{"formula": "Ir", "sg": "Fm-3m", "case": "in shear on (001) along [110], other stresses relaxed", "xc": "DFT-r2SCAN", "d(Ir–Ir) (most elongated Ir–Ir bond, shear strain γ = 0%) [Å]": 2.718, "d(Ir–Ir) (most elongated Ir–Ir bond, shear strain γ = 1.4%) [Å]": 2.732, "d(Ir–Ir) (most elongated Ir–Ir bond, shear strain γ = 3.5%) [Å]": 2.754, "d(Ir–Ir) (most elongated Ir–Ir bond, shear strain γ = 7%) [Å]": 2.796}